Calculated properties

GeCO4 (space group Cc); r²SCANh; calculated band gap 4.9 eV